Calculated properties

Formula  Space group  Functional  Remark  Result
CaLa3Ni4  P3m1  r²SCAN  the magnetic order is undecided  magnetic moment per atom 0.06 μ_B/atom
In3GaSe3  Pnnm  HSE06  -  atomic volume 27.7 Å³ per atom